[r2SCAN+D3(BJ)] NbWS3Te in P3m1: lowest zone-center optical phonon frequency (negative if imaginary) = 27.17 cm-1
[MACE-MPA-0 (machine-learned potential)] AlAg2BS4 in I-4, no. 82: bulk modulus = 72 GPa
[r2SCAN meta-GGA] dreyerite (VBiO4): second-order elastic constant C44 = 36.99 GPa, polycrystalline Poisson's ratio ν (Hill average) = 0.363, longitudinal sound speed in the polycrystalline material = 5.306 km s⁻¹, S-wave velocity of the polycrystalline material = 2.458 km s⁻¹, elastic Debye temperature θD = 339.1 K
[GGA-PBEsol] Zn2CdS3 in I-4m2, no. 119, -1.5% biaxial strain parallel to (001) (remark: without LO-TO splitting): highest Γ-point phonon frequency = 326 cm-1
[B3LYP] half-Heusler YPdSb in F-43m, -2.4% biaxial strain in the (001) plane: calculated minimum direct band gap = 1.685 eV
[PET-MAD-S 1.6 (machine-learned potential)] NiAuPb2 in P-3m1, -2.4% biaxial strain in the (10-10) plane: volume per atom = 21.4 Å³ per atom
[PBE0] In2CuAgTe4 in I-4, no. 82, at a pressure of 4 GPa: calculated band gap = 1.82 eV
[PBEsol+U] CuF3 in R-3c, no. 167, -2.4% biaxial strain parallel to (10-10): calculated band gap = 0.00 eV
[WC] Pd3Co in I4/mmm, no. 139: magnetic moment per atom = 0.73 μ_B/atom; vs measured: Pd3Co (phase not stated): saturation moment per atom = 0.84 μB
[r2SCAN+rVV10] GeIn2Te4 in R3m, no. 160: density = 6.442 g/cm³, average nearest-neighbor distance = 2.889 angstrom, unit-cell parameter a = 4.195 angstrom, unit-cell parameter c = 41.23 angstrom, ⟨dNN⟩ (In site, 6-fold coordination) = 2.998 angstrom
[r2SCAN+rVV10] Mg3Ni2Rh in P4/mmm, no. 123: volume per atom = 13.9 Å³ per atom
[GGA-PBEsol] W2MgCaO8 in I-4, no. 82: volume per atom = 11.8 Å³ per atom
[DFT-LDA] L12 Ni3Mn: density of electronic states g(E) within roughly 0.2 eV on either side of the Fermi level = 1.051 states/eV per atom, mean magnitude of the group velocity on the Fermi surface = 2.595 10⁵ m/s, spin polarization near EF = 0.90 %, highest spin moment of any atom = 3.391 μB; vs measured: ordered moment = 3.2 μB (for Mn, ordered alloy)
[MS2] MoWGeSi3 in P4/mmm, no. 123: volume per atom = 13.7 Å³ per atom
[AM05] InCdPSe in R3m, no. 160: calculated band gap = 0.62 eV
[HSE06 hybrid DFT] Ni2GeO4 in Fd-3m, no. 227, +1% biaxial strain parallel to (001): lowest zone-center optical phonon frequency (negative if imaginary) = 158.9 cm-1
[GGA-PBEsol] BaAsF in Cmcm, no. 63, -2% biaxial strain parallel to (001): lowest zone-center optical phonon frequency (negative if imaginary) = 84.36 cm-1
[PET-MAD-S 1.6 (machine-learned potential)] GaScN2 in P3m1, no. 156, -4.5% axial strain in the [1-100] direction: E(ε) − E(0) = 14.72 meV/atom, axial stress under uniaxial loading (tensile positive) = -7.916 GPa
[GGA-PBEsol] Ag3As in Pmmn, no. 59: lowest zone-center optical phonon frequency (negative if imaginary) = 46.12 cm-1
[GGA-PBEsol] Sr2Si3Al in P-6m2, no. 187: ΔEf = -0.40 eV per atom
[GGA-PBEsol] InY2N in C2/m, no. 12: calculated band gap = 0.00 eV
[PET-OMat-S (machine-learned potential)] VCdMgO4 in Cm, no. 8: volume per atom = 12.9 Å³ per atom
[GGA-PBEsol] Bi2BaO6 in P-31m, no. 162: second-order elastic constant C33 = 79.61 GPa, second-order elastic constant C44 = 29.67 GPa, polycrystalline Poisson's ratio ν (Hill average) = 0.319, longitudinal sound speed in the polycrystalline material = 4.090 km s⁻¹, S-wave velocity of the polycrystalline material = 2.107 km s⁻¹, elastic Debye temperature θD = 271.4 K
[PET-OMat-S (machine-learned potential)] CdZnBa2 in P4/mmm, no. 123: bulk modulus = 21 GPa
[HSE06 hybrid DFT] Na2RbCsBrCl3 in Cm, no. 8: density = 2.838 g/cm³, average nearest-neighbor distance = 2.949 angstrom, unit-cell parameter a = 15.54 angstrom, lattice parameter b = 4.556 angstrom, unit-cell parameter c = 7.836 angstrom, β angle of the conventional unit cell = 108.1 degrees
[MS0] NbAuAl2 in P4/mmm: volume per atom = 16.1 Å³ per atom
[r2SCAN meta-GGA] wurtzite ZnTe, +4.5% axial strain in the [0001] direction: ⟨ε⊥⟩ = -0.835 %
[HSE03] GaMoNbTi in Cmm2, no. 35: density of electronic states g(E) within roughly 0.4 eV on either side of the Fermi level = 0.385 states/eV per atom
[DFT-LDA] HfScYMgO6 in R3, no. 146, -2.4% biaxial strain parallel to (0001): calculated band gap = 4.52 eV
[r2SCAN meta-GGA] Cd2PbSeTe2 in Cm, no. 8, -1.5% axial strain in the [010] direction: longest Te–X distance (X = first-shell neighbor) = 3.102 angstrom, ⟨ε⊥⟩ = 0.498 %
[GGA-PBEsol] SnBeSSe in P3m1, no. 156 (remark: without LO-TO splitting): highest Γ-point phonon frequency = 578 cm-1
[r2SCAN meta-GGA] B5AlAs2Sb4 in P3m1, no. 156: volume per atom = 18.2 Å³ per atom